At the GGA-PBE level, Si3Ge3N8 (#6) shows an average bond length from Si to its 4 closest atoms of 1.760 Å and an average bond length from Ge to its 4 closest atoms of 1.845 Å.